Calculated properties

r²SCAN gives BaAg2Ga2 in I4/mmm a Vzz(Ba) of -0.38 ×10²¹ V/m², a ηQ(Ba) of 0.00, an absolute value of eQV_zz/h at the barium nucleus of 2.17 MHz, a highest Ba NQR frequency of 1.09 MHz, a Vzz(Ag) of 9.14 ×10²¹ V/m² and a ηQ(Ag) of 0.00. r²SCAN+U gives Li3Fe2RhO6 in C2/m a Vzz(Fe) of -0.192 ×10²¹ V/m², a ηQ(Fe) of 0.76, a Vzz(Rh) of -2.55 ×10²¹ V/m² and a ηQ(Rh) of 0.05. r²SCAN+U predicts that the calcium manganese oxide CaMnO₂ in R3̄m, no. 166 has a Vzz(Ca) of -0.96 ×10²¹ V/m², a ηQ(Ca) of 0.01, an absolute value of eQV_zz/h at the calcium nucleus of 0.945 MHz, a highest Ca NQR frequency of 0.203 MHz, a Vzz(Mn) of 1.16 ×10²¹ V/m² and a ηQ(Mn) of 0.13. r²SCAN+rVV10 predicts that CrGeOS in R3m has a Vzz(Cr) of 3.51 ×10²¹ V/m², a ηQ(Cr) of 0.34, an absolute value of eQV_zz/h at the chromium nucleus of 12.7 MHz, a highest Cr NQR frequency of 6.48 MHz, a Vzz(Ge) of -3.22 ×10²¹ V/m² and a ηQ(Ge) of 0.46.